DFT results

[r2SCAN] ZrTiWSi6 (space group P2): volume = 15 Å³ per atom
[PBEsol] SnSi₆Ge₇ (space group R3), under biaxial strain of +0.8% in the (0001) plane: E(ε) − E(0) = 1.510 meV/atom, average in-plane stress (tensile positive) = 1.394 GPa